amorphous SiO2 with a surface OH density of 4.1 nm⁻², band of the Si-O stretch of OH bonded to Si (the lower in wavenumber of 2 such; 2 modes per cell) at the reacting site after the step O-H* + Si(nPr)(OMe)3 → O-Si(OMe)3* + C3H8, 1.5 nm² supercell | GGA-PBEsol (remark: not checked against measurements; one small patch, and a learned potential made the glass; the product may have lower forms) | infrared intensity per cell for polarization perpendicular to the surface 42 km/mol
Si(100)-(2×1) with the dangling bond of each dimer atom saturated by H, band of the bend of CH bonded to two C (the 7th highest in wavenumber of 9 such; one mode per cell) at the reacting site after the step Si-H* + SiPh(OMe)3 → Si-SiPh(OMe)2* + MeOH, 1.2 nm² supercell | r²SCAN+rVV10 (remark: not checked against measurements; the product may have lower forms) | infrared intensity per cell for polarization perpendicular to the surface 0.0 km/mol